Simulation summary

* C12H16CdN2S8 (C2/m): r2SCAN+rVV10 CBM effective mass 1.73 mₑ
* N3Ta2W (P3): GGA-PBEsol density of states within about 0.4 eV of the Fermi energy 0.431 states/eV per atom
* TlC4O2F2 (P-1), -1.5% uniaxial strain along [010]: B3PW91 calculated minimum direct band gap 4.391 eV
* Al3CNP2Si (P1): r2SCAN meta-GGA ΔE relative to the Pm ordered structure (62% unlike pairs) 125.0 meV per atom
* ZrCoGe (Pnma): AM05 density of states within about 0.4 eV of the Fermi energy 0.724 states/eV per atom
* Fe3Ta (Fm-3m): EAM (force field) G_Hill 71.19 GPa, VRH-averaged elastic modulus E 192.7 GPa, highest phonon frequency at q = 0 for the cell used in the calculation 315.9 cm^-1, polycrystalline Poisson's ratio ν (Hill average) 0.353, aggregate compressional wave velocity VP 5.120 km/s, polycrystalline shear wave velocity 2.438 km/s
* CoFe2Ni5 (Cmmm): r2SCAN meta-GGA net magnetic moment μ 1.39 μ_B/atom
* Mg5Se5TeZn (P3): PET-OMat-S (machine-learned potential) formation energy -1.09 eV/atom
* AlGa3N2P2 (Pm): r2SCAN meta-GGA CBM effective mass 0.19 mₑ
* Ga3Ti2Zn (Cmmm), uniaxial [100] strain of -0.5%: HISS mean atomic volume 15.0 Å³ per atom
* COS (R3m), +2% biaxial strain in the (10-10) plane, other dimensions held: rVV10 CBM effective mass 1.48 mₑ
* BiP (R3m), at p = 0.5 GPa: HSE06 hybrid DFT (remark: doubtful) calculated bandgap energy 0.25 eV
* Nb2CSTe (P3m1): RPA@r2SCAN formation energy -0.85 eV/atom
* Br3InK (R-3): r2SCAN meta-GGA orientationally averaged effective hole mass (harmonic average) 1.255 mₑ, G_Hill 4.87 GPa, VRH-averaged elastic modulus E 13.27 GPa, elastic stiffness constant C11 26.66 GPa, elastic stiffness constant C12 15.15 GPa
* Bi2KLaLi2 (P-3m1): r2SCAN meta-GGA frequency of the lowest Γ-point optical mode (negative values denote imaginary frequencies) 62.06 cm^-1
* Cs2KRhF6 (Fm-3m): HSE06 hybrid DFT mean atomic volume 19.1 Å³ per atom